Calculated properties

- Y4Al2O, film with its surfaces parallel to the (100) planes, ~11 Å thick, indexed on the ordered crystal's axes, outermost Y replaced by In: HSE12s theoretical band gap 0.00 eV